{"compound": "trigonal MgCd₅S₃Se₃", "space_group": "P3m1, no. 156", "system": "(0001) biaxial strain, ε = -1%", "method": "PBE", "lattice constant a [angstrom]": 4.227, "c [angstrom]": 21.02, "mass density [g/cc]": 4.693, "⟨d_NN⟩ [angstrom]": 2.566, "shortest S–X distance (X in the first shell) [angstrom]": 2.463, "longest center-to-vertex distance in the S coordination polyhedron [angstrom]": 2.580}
{"compound": "trigonal NaAgCl₂", "space_group": "P3m1, no. 156", "method": "LDA", "average electron effective mass [m0]": 0.35}
{"compound": "PtS2", "system": "sheet", "method": "PBE", "calculated band gap E_g [eV]": 1.76}
{"compound": "trigonal PtSeTe", "space_group": "P3m1, no. 156", "method": "r2SCAN+rVV10", "volume per atom [Å^3/atom]": 22.7}
{"compound": "tetragonal GdRu₂Ge₂", "space_group": "I4/mmm, no. 139", "experiment": "a = 4.231, c = 9.895 Å (CeAl2Ga2 type)", "method": "PBEsol", "lattice constant a [angstrom]": 4.212, "c [angstrom]": 9.850, "mass density [g/cc]": 9.592, "⟨d_NN⟩ [angstrom]": 2.581, "shortest Gd–X distance (X in the first shell) [angstrom]": 3.240, "longest center-to-vertex distance in the Gd coordination polyhedron [angstrom]": 3.646}
{"compound": "orthorhombic ordered In₀.₅Al₀.₅As₀.₅Sb₀.₅", "space_group": "Pmm2, no. 25", "method": "HSE06", "calculated minimum direct band gap [eV]": 0.538}
{"compound": "monoclinic HfO₂", "space_group": "P2₁/c, no. 14", "system": "(010) biaxial strain, ε = +1%", "method": "PBE", "remark": "doubtful", "hole effective mass m_h* harmonically averaged over directions [m0]": 2.317}
{"compound": "monoclinic PdAuSn₆Bi₂", "space_group": "C2, no. 5", "method": "MACE-MPA-0 (machine-learned potential)", "volume per atom [Å^3/atom]": 26.6}
{"compound": "orthorhombic Co₇Cu₃", "space_group": "Amm2, no. 38", "method": "PBEsol", "lattice constant a [angstrom]": 4.010, "cell parameter along the b axis [angstrom]": 2.454, "c [angstrom]": 21.64, "mass density [g/cc]": 9.408, "⟨d_NN⟩ [angstrom]": 2.439, "shortest Co–X distance (X in the first shell) [angstrom]": 2.419}
{"compound": "tetragonal Bi₂OS₂", "space_group": "P4/nmm, no. 129", "method": "PBE+D3(BJ)", "single-crystal elastic constant C33 [GPa]": 83.56, "single-crystal elastic constant C44 [GPa]": 17.81}
{"compound": "rhombohedral Ni₃TeP₃Cl₃", "space_group": "R3, no. 146", "system": "uniaxially strained by +0.8% along [0001]", "method": "PBE+D3(BJ)", "volume per atom [Å^3/atom]": 19.7}
{"compound": "triclinic Hf₂ZrSi₃N₈", "space_group": "P1, no. 1", "system": "+2% (010) biaxial strain, out-of-plane dimension fixed", "method": "optB88-vdW", "hole effective mass m_h* harmonically averaged over directions [m0]": 1.426}
{"compound": "trigonal WSTe", "space_group": "P3̄m1, no. 164", "system": "-2.25% (0001) biaxial strain, out-of-plane dimension fixed", "method": "PBE0", "calculated band gap E_g [eV]": 1.30}
{"compound": "rhombohedral BaNi₂N₂O₈", "space_group": "R3̄, no. 148", "method": "PBEsol", "magnetization M [μB/atom]": 0.00}
{"compound": "tetragonal La₂FeAlO₆", "space_group": "P4/mmm, no. 123", "method": "SevenNet-0 (machine-learned potential)", "remark": "without LO-TO splitting", "ω_max(Γ) [cm^-1]": 646}
{"compound": "rhombohedral Pb₂HgB₂O₆", "space_group": "R3̄m, no. 166", "method": "r2SCAN", "remark": "doubtful", "hole effective mass m_h* harmonically averaged over directions [m0]": 0.987}